Computed values

r2SCAN meta-GGA gives CoNi2 (Immm) a bulk elastic modulus of 223 GPa.
r2SCAN meta-GGA predicts that Si4TiW (F222) has a bulk elastic modulus of 181 GPa.
r2SCAN meta-GGA gives TiNi4H (P4/m) a bulk elastic modulus of 214 GPa.
r2SCAN+rVV10 gives NbS3-I a bulk elastic modulus of 47 GPa.
r2SCAN+U predicts that BaLu2MnO5 (Pnma) has a bulk elastic modulus of 139 GPa.
r2SCAN meta-GGA gives IrLaRu3Sb12 (R-3) a bulk elastic modulus of 106 GPa.
r2SCAN+rVV10 predicts that Ta18Pt2AlSb3 (P-3) has a bulk elastic modulus of 211 GPa.
DFT (PBEsol) predicts that N3OSc3Zr (Pm-3m) has a bulk elastic modulus of 227 GPa.